{"formula": "amorphous InGaZnO4 (a-InGaZnO4)", "case": "O atom (bonded to 1 In, 1 Ga and 1 Zn; 3.87 Å from the defect) at an O vacancy (charge 0; the missing O was bonded to 2 In, 1 Ga and 1 Zn; nearest metals In at 1.8 Å, Zn at 1.9 Å, Ga at 2.2 Å, In at 2.7 Å and Zn at 3.2 Å)", "xc": "r2SCAN meta-GGA", "remark": "not checked against measurements; a learned potential made the glass; with the core hole its sign may differ", "initial-state O 1s core-level binding energy shift relative to the O average in the defect-free film [eV]": -0.24, "ΔEB(O 1s, initial state) with respect to the same site in the defect-free cell [eV]": 0.03}